a Ga dangling bond (backed by three N) with added Br near the interface of SiO2 on the polar faces of GaN, 0.7 Å into the GaN from interface 1, the Ga face, (0001), of GaN against SiO2 / r²SCAN (remark: one site in one model; a metastable level in HSE06; a lower structure may be missing; the passivant also bonds to other atoms; a nearby site is lower; a lower state of another sort isn't counted; the same calculation in HSE06 missed its lab check) / Fermi level position above the GaN VBM where the stable charge state changes between +2 and +1: 0.03 eV